Simulation summary

Q: What does rev-vdW-DF2 give for O in a subsurface interstitial site below the Al-terminated (110) face of TiAl in the γ phase (indices of the four-atom cell, the most weakly bound atom of an adsorbed layer of 10.2 O atoms/nm² (7 per cell), with the others left on the surface, most stable site up to 2.15 Å deep) (remark: metastable, as a structure with another adatom moved lies lower)?
A: The lowest of the three vibrational frequencies of O (host atoms fixed) is 277 cm^-1, the ν_mid(O) (middle of 3 modes, fixed host) is 406 cm^-1 and the vibrational wavenumber of O in the frozen host (highest of its three modes) is 575 cm^-1.

Task: estimate the rev-vdW-DF2 result for the saddle point for O migration into the Ni/Si-terminated (010) surface of NiSi (axes b < a < c, the most weakly bound atom of an adsorbed layer of 5.2 O atoms/nm² (3 per cell), with the others left on the surface, between its most stable site on the surface and that up to 2.15 Å deep).
Answer: wavenumber ν̃ of the lower of two localised O modes across the path in a static lattice 255 cm^-1 and upper transverse-mode frequency of oxygen in the rigid-lattice approximation 558 cm^-1

Q: What does rev-vdW-DF2 give for atomic O on the Si/Ti-terminated C54-TiSi2(131) surface (axes a < b < c, the most weakly bound atom of an adsorbed layer of 5.4 O atoms/nm² (4 per cell), with the others left on the surface, most stable site)?
A: The lowest of the three vibrational frequencies of O (host atoms fixed) is 213 cm^-1, the ν_mid(O) (middle of 3 modes, fixed host) is 502 cm^-1 and the vibrational wavenumber of O in the frozen host (highest of its three modes) is 615 cm^-1.

Q: What does rev-vdW-DF2 give for Al/Co-terminated CoAl(110) with O in a subsurface interstitial position (weakest-bound O at 4.4 atoms/nm² (3/cell), most stable site at 2.15–4.3 Å depth, others still adsorbed) (remark: magnetic, but relaxed without spin)?
A: The lowest of the three vibrational frequencies of O (host atoms fixed) is 342 cm^-1, the ν_mid(O) (middle of 3 modes, fixed host) is 392 cm^-1 and the vibrational wavenumber of O in the frozen host (highest of its three modes) is 625 cm^-1.

Q: What does rev-vdW-DF2 give for the transition state for O diffusion into Ru(0001) (10.5 atoms of O per nm² adsorbed (6 per cell), weakest-bound atom between its most favourable site at most 2.15 Å below the surface and its most favourable site 2.15–4.3 Å below, the others remaining on the surface)?
A: The wavenumber ν̃ of the lower of two localised O modes across the path in a static lattice is 606 cm^-1 and the upper transverse-mode frequency of oxygen in the rigid-lattice approximation is 684 cm^-1.

Q: What does r2SCAN give for an additional O atom in a-W50Si20N30 (2.04, 2.05, 2.07 and 2.18 Å from four nearby tungsten atoms, at one cell's lowest-energy site) (remark: a learned potential made the glass)?
A: The lowest of the three O vibrational frequencies with host atoms fixed is 493 cm^-1, the ν2 of O (fixed host, ν1 ≤ ν2 ≤ ν3) is 557 cm^-1 and the vibrational frequency ν_max of O (highest of 3 modes, fixed host) is 588 cm^-1.

Task: estimate the rev-vdW-DF2 result for O adatoms on the ferromagnetic Ni(100) face (O coverage 1.8 atoms/nm², lowest-energy site).
Answer: lowest of the three vibrational frequencies of O (host atoms fixed) 331 cm^-1, ν_mid(O) (middle of 3 modes, fixed host) 337 cm^-1 and vibrational wavenumber of O in the frozen host (highest of its three modes) 358 cm^-1

Task: estimate the rev-vdW-DF2 result for the transition state for diffusion of O into the ferromagnetic Co(0001) surface (the most weakly bound atom of an adsorbed layer of 4.2 O atoms/nm² (2 per cell), with the others left on the surface, between its most stable site up to 2.15 Å deep and that 2.15 to 4.3 Å deep).
Answer: wavenumber ν̃ of the lower of two localised O modes across the path in a static lattice 662 cm^-1 and upper transverse-mode frequency of oxygen in the rigid-lattice approximation 668 cm^-1

Q: What does rev-vdW-DF2 give for O/ScSi(010) (Sc-terminated surface) (b > a > c, O at 1.7 atoms nm⁻², global-minimum site)?
A: The lowest of the three vibrational frequencies of O (host atoms fixed) is 180 cm^-1, the ν_mid(O) (middle of 3 modes, fixed host) is 421 cm^-1 and the vibrational wavenumber of O in the frozen host (highest of its three modes) is 492 cm^-1.